{"formula": "TaNiIr", "sg": "Imm2", "xc": "DFT (r2SCAN)", "ΔE_f [eV/atom]": -0.5}
{"formula": "calcium magnesium silicide", "sg": "Pnma, no. 62", "xc": "DFT (r2SCAN)", "ΔE_f [eV/atom]": -0.5}
{"formula": "RhMnZnO₄", "sg": "Imma, no. 74", "xc": "DFT (r2SCAN)", "ΔE_f [eV/atom]": -1.6}
{"formula": "MnCl2", "sg": "C2/m", "lab value": "MnCl2 (R-3m): formation enthalpy = -483.8 kJ/mol (298 K)", "xc": "DFT (PBE)", "ΔE_f [eV/atom]": -1.1}
{"formula": "Rb₂PH₂", "sg": "Imm2, no. 44", "xc": "DFT (r2SCAN)", "ΔE_f [eV/atom]": -0.3}
{"formula": "Re₄CeP₂", "sg": "Cmmm, no. 65", "xc": "DFT (PBE)", "ΔE_f [eV/atom]": -0.6}
{"formula": "lithium gallium diselenide", "sg": "R32, no. 155", "xc": "DFT (PBE)", "ΔE_f [eV/atom]": -0.8}
{"formula": "Cu₂LiS₂", "sg": "P3m1, no. 156", "xc": "DFT (r2SCAN)", "ΔE_f [eV/atom]": -0.6}
{"formula": "Al₂Ba₃P₄", "sg": "C2/c, no. 15", "xc": "DFT (r2SCAN)", "ΔE_f [eV/atom]": -1.2}
{"formula": "MoVInO₇", "sg": "P6₃, no. 173", "xc": "DFT (r2SCAN)", "ΔE_f [eV/atom]": -2.2}
{"formula": "Sb₆O₁₃", "sg": "Cm, no. 8", "lab value": "Sb6O13 (Fd-3m): formation enthalpy = -2806.8 kJ/mol, or -1.5311 eV/atom (298 K)", "xc": "DFT (r2SCAN)", "ΔE_f [eV/atom]": -1.4}
{"formula": "SnTa₂Hf₂", "sg": "R-3m, no. 166", "xc": "DFT (r2SCAN)", "ΔE_f [eV/atom]": 0.0}